Computed values

1. Ru(0001), with a quarter layer of O in hcp hollows (2×2), recoil ejection of O from the surface, 25° off-normal (outward) kick at a random open azimuth on the outermost O atom, 3-fold O-Ru bonded to the surface, 1.01 nm² surface cell at 0 K: r2SCAN+rVV10 on r2SCAN geometries (remark: the same calculation in r2SCAN missed its lab check on differences between elements' cohesive energies) frozen-atom removal energy (to take neutral O far away with every atom frozen) 6.09 eV